We ran ωB97M-V//r2SCAN+rVV10 with a CCSD(T) cluster correction on the reaction O-H* + O-SiH2I* → (O)2SiH2* + HI (later ligand exchange; following O-H* + SiH2I2 → O-SiH2I* + HI; the grafted Si is bonded to one O of the surface) on a-SiO<sub>2</sub> surface, OH coverage 4.1 nm⁻² (surface cell area 1.45 nm²) (remark: not checked against measurements; one patch of a glass that a learned potential made) and found that its reaction energy (to the separated products) is 0.08 eV, its reaction energy (to the adsorbed products, before desorption) is -0.18 eV and its desorption energy of the gaseous product is 0.26 eV.
When a Si atom (in H9NSi3; bonded to 4 H and N, and to N of the surface) of reacted trisilylamine (rearranged) on clean TiN(100) slab (surface concentration Γ = 0.86 nm⁻²) is calculated with r2SCAN ΔSCF on r2SCAN+rVV10 geometries (remark: not checked against measurements; other products may be lower), the core-level Si 2p3/2 binding-energy shift (relative to Si bonded to 3 H and N in gaseous SiH3(NSi2H6), after adding the adsorbate-free surface's work function) is -2.95 eV, the initial-state part of the Si 2p3/2 shift (relative to Si bonded to 3 H and N in gaseous SiH3(NSi2H6), after adding the adsorbate-free surface's work function) is -0.27 eV and the final-state (screening) part of the Si 2p3/2 shift (relative to Si bonded to 3 H and N in gaseous SiH3(NSi2H6), after adding the adsorbate-free surface's work function) is -2.68 eV.
When Ir(cod) adsorbed on Ir(111) (cod: 1,5-cyclooctadiene) is calculated with optB88-vdW//rev-vdW-DF2 (remark: the same calculation in rev-vdW-DF2 missed its lab check), the formation energy (against Ir(s), CH4(g) and H2(g)) is 6.45 eV.
We ran RPBE on the (21-33) twin boundary in Mg-type Ti (remark: the same calculation in r2SCAN missed its lab check; a lower structure may exist; may depend on the cell's size; the boundary is a wide layer) and found that its grain boundary energy is 0.738 J/m².
When InMe3 adsorbed on Si(100)-(2×1), with one OH and one H on each dimer, and every OH on the same side of the row (coverage 0.85 per nm², intact) is calculated with r2SCAN+rVV10, the net Bader charge on the adsorbate is -0.03 e and the vacuum level shift on adsorption is 0.31 eV.
We ran rev-vdW-DF2 on an ordered monolayer of the thiol C10H5F17S (R-SH → RS* + H*, R = 1H,1H,2H,2H-perfluorodecyl, H* on a surface anion) on bare anatase TiO2(101) (remark: not checked against measurements; a small difference, which magnifies errors; at one density or more, protons moved, so the layer isn't quite the equation's product) and found that its reaction energy per added molecule (on going from 2.07 to 2.58 per nm², negative if favourable) is -1.7 eV and its reaction energy per added molecule (on going from 2.58 to 3.45 per nm², negative if favourable) is -1.1 eV.
When the first-order saddle point along the gas-phase silylation pathway from CuCl + SiH<sub>4</sub> to Cu(SiH<sub>3</sub>) + HCl (along the singlet reaction coordinate) is calculated with ωB97X-D3(BJ), the H-Cl distance (forming bond) is 1.70 Å and the H-Cl Mayer bond order (forming bond) is 0.34.
We ran HSE06-D3(BJ)//r2SCAN+rVV10 on the reaction O-H* + ZrCl4 → O-ZrCl3* + HCl (first ligand exchange) on hydroxylated wurtzite ZnO(10-10), with 3.0 terminal OH, 3.0 bridging OH and 3.0 H2O per nm² (surface cell area 1.34 nm²) (remark: not checked against measurements) and found that its reaction energy (from the separated reactants to the separated products, at the best site found) is -1.18 eV.
We ran r2SCAN+rVV10 on the etch step *RuO2 + *F → RuO2F(g) (the Ru is an adatom, and takes F from the terrace) on Ru(0001) with a terrace F coverage of 4.0 nm⁻² (surface unit cell of 1.01 nm²) (remark: not checked against measurements; a structure isn't fully relaxed) and found that its reaction energy (to the adsorbed products, before desorption) is 0.35 eV.
We ran ωB97M-V//PBE0-D3(BJ) on the gas-phase reaction Al(CH3CH(CH2)CH3)2Cl → AlH(CH3CH(CH2)CH3)Cl + CH3C(CH2)CH3 (remark: this method missed its lab check) and found that its reaction enthalpy at 298 K is 111.1 kJ/mol.
We ran r2SCAN + a Boltzmann size-effect model on α-LiBi ((110) surface orientation, [001] transport direction, no grain boundaries, purely diffuse surface scattering) (remark: not checked against measurements; its bulk resistivity comes from a calculation that missed its lab check) and found that its thin-film resistivity at 295 K (5 nm thick) is 34.3 μΩ cm, its thin-film resistivity at 295 K (10 nm thick) is 28.4 μΩ cm and its thin-film resistivity at 295 K (20 nm thick) is 25.2 μΩ cm.
We ran ωB97X-D3(BJ) on gaseous Rh(NH2)2Cl(CO) and found that its dipole moment is 4.98 D.
We ran PBEsol on rescaled r2SCAN geometries on a freestanding 0.46 nm thick membrane with (100) surface orientation, made of zirconium nitride in Fm-3m (number of atomic layers: 2, T: 300 K, transport axis: [001]) (remark: not checked against measurements) and found that its ballistic conductance per width (Fermi level shifted by -0.2 eV) is 6.33 G₀/nm, its ballistic conductance per width (Fermi level shifted by -0.1 eV) is 6.97 G₀/nm, its ballistic conductance per width (Fermi level shifted by +0.1 eV) is 7.77 G₀/nm and its ballistic conductance per width (Fermi level shifted by +0.2 eV) is 8.18 G₀/nm.
We ran TASK on r2SCAN geometries on SiGe (F-43m) with 6.25% of the Si atoms replaced by C (1.5×10²¹ cm⁻³) (ordered alloy supercell, periodic charge-neutral doping, pristine r2SCAN lattice constants, SOC not included) (remark: not checked against measurements) and found that its shift of the valence band edge on doping (aligned at the host's cores) is -0.012 eV, its spectral weight kept by the valence band edge is 95 %, its share of the valence band edge on C is 3.0 %, its shift of the conduction band edge on doping (aligned at the host's cores) is -0.004 eV, its spectral weight kept by the conduction band edge is 93 % and its share of the conduction band edge on C is 4.5 %.
When a B atom (bonded to 3 H, and to O of the surface) of intact adsorbed BH3 on hydroxyl-covered (0001) face of alpha-Al<sub>2</sub>O<sub>3</sub> bearing 15.3 bridged OH groups per square nanometre (surface concentration Γ = 0.73 nm⁻²) is calculated with PBEsol ΔSCF on r2SCAN+rVV10 geometries (remark: not checked against measurements), the core-level B 1s binding-energy shift (relative to B bonded to 3 H in gaseous BH3) is -4.73 eV.
We ran HSE06 on r2SCAN geometries on an O atom (bonded to 3 In; to 4 In without the defect; 3.66 Å from the defect) at an O vacancy (charge 0; the missing O was bonded to 4 In; nearest metals In at 1.7 Å, In at 2.3 Å, In at 2.6 Å, In at 2.7 Å and Ga at 3.4 Å) in a-In–Ga–Zn–O with cation ratio In:Ga:Zn = 10:1:1 (remark: such values missed their lab check; a learned potential made the glass; it may ionize in a larger cell) and found that its quadrupole coupling C_Q of ¹⁷O is -3.31 MHz.
When a substitutional Ti impurity in carbon in Fd-3m (charge-neutral) is calculated with HSE06 (partly with r2SCAN force constants) + T-matrix and Boltzmann transport (remark: the same calculation in r2SCAN missed its lab check; rough, as it's largely extrapolated to long waves; from a small supercell, whose images affect the defect strongly), the lattice thermal conductivity at 300 K (1e21 defects/cm³) is 213 W/(m K).
When a top Ga atom (originally bonded to 3 O) carrying 1 hfac (the surface has 1 H on its O atoms) on clean β-Ga<sub>2</sub>O<sub>3</sub>(010) (surface unit cell of 1.37 nm²) is calculated with r2SCAN+rVV10 (remark: the surface is metastable, as it has a lower form), the Bader charge of the Ga atom is 1.97 e, the total Bader charge of the ligands is -0.76 e, the outward displacement of the Ga atom is 0.23 Å, the length of the Ga atom's shortest bond to the surface is 1.76 Å and the number of the Ga atom's remaining bonds to the surface is 3.
We ran transition-state theory on r2SCAN+rVV10 on the reaction MoCl5 → MoCl4* + Cl* at a full inhibitor layer of C6H6 (bound by C6H6 → C6H5* + ½ H2; 2.6 per nm²) on bare Mo(110) (1.54 nm² cell, gas at 10 Pa) (remark: not checked against measurements; an upper limit; other bonds change too; the adsorbed precursor is ionized, so this holds only at about one per cell; the inhibitors move aside, over an unknown barrier; with estimated vibrations) and found that its log10 of the net rate per site in s⁻¹, ignoring competing reactions (250 °C) is 4.1, its log10 of the net rate per site in s⁻¹, ignoring competing reactions (400 °C) is 4.1 and its log10 of the net rate per site in s⁻¹, ignoring competing reactions (550 °C) is 4.0.
When gaseous ReO2(OH) (name: hydroxodioxorhenium) is calculated with binary-encounter-Bethe (BEB) theory on Hartree-Fock orbitals with an ωB97M-V threshold (remark: not checked against measurements; Hartree-Fock's electronic state may differ from DFT's), the total electron-impact ionization cross section at 10 eV is 0.0248 Å², the total electron-impact ionization cross section at 12 eV is 0.262 Å², the total electron-impact ionization cross section at 15 eV is 0.698 Å², the total electron-impact ionization cross section at 20 eV is 2.19 Å², the total electron-impact ionization cross section at 30 eV is 4.79 Å² and the total electron-impact ionization cross section at 50 eV is 7.25 Å².
We ran PBE0-D3(BJ)/SMD//B3LYP-D4 on the aqueous cleavage of the Si-O bond of Si(OH)2F-OSi(OH)3 (a cluster model of SiO2) by HF with acetic acid (3 further explicit waters, etchant at 1 mol/L, its parts already together, associative path) (remark: this method missed its lab check; the change with temperature is unreliable) and found that its log10 of the Eyring rate per bond in s⁻¹ (80 °C, 1 mol/L of preassociated etchant) is 5.4.
When a Ga atom (neighbours O at 1.83, 1.85, 1.86 and 1.92 Å; nearest metal Zn at 2.89 Å; 6.32 Å from the defect) at an O vacancy holding one H (charge 0; as H on metal; the missing O was bonded to 3 In and 1 Zn; nearest metals In at 2.1 Å, Zn at 2.3 Å, In at 2.5 Å, In at 2.8 Å and Ga at 3.0 Å) in InGaZnO<sub>4</sub> with an amorphous structure is calculated with HSE06 on r2SCAN geometries (remark: a learned potential made the glass; this form is never the stable one in HSE06), the net s spin on the atom (in its PAW sphere) is -0.002 electrons, the net p spin on the atom (in its PAW sphere) is -0.001 electrons and the net d spin on the atom (in its PAW sphere) is 0.006 electrons.
When a Ga atom (neighbours O at 1.82, 1.84, 1.86 and 1.89 Å; nearest metal Ga at 2.94 Å) in amorphous In-Ga-Zn oxide (In:Ga:Zn = 4:2:3) (defect-free, quenched sample 6) is calculated with HSE06 ΔSCF on r2SCAN geometries (remark: not checked against measurements; a learned potential made the glass), the core-level Ga 2p binding-energy shift (relative to its element's mean in the defect-free film) is 0.13 eV.
We ran harmonic transition-state theory on rev-vdW-DF2 on the reaction SiI2OC(CH3)(CHC(CH3)(O))* → acac* + SiI2* on Ru/Si-terminated CsCl-type RuSi(110) (acac: acetylacetonate) (remark: this method missed its lab check on barriers) and found that its log10 of the forward rate constant in s⁻¹ (200 °C) is 1.6, its log10 of the forward rate constant in s⁻¹ (300 °C) is 3.5, its log10 of the forward rate constant in s⁻¹ (400 °C) is 4.8 and its log10 of the backward rate constant in s⁻¹ (300 °C, per site at unit coverages) is 9.4.